DFT-r2SCAN run on Al-site P at the [1-10] symmetric tilt Σ3 (111) grain boundary in CsCl-type IrAl, substituting on the most open Al site, one solute atom per 0.62 nm² (remark: not checked against measurements) finished: solute segregation energy, referenced to a substitutional site in bulk IrAl (negative values favour segregation) = -1.67 eV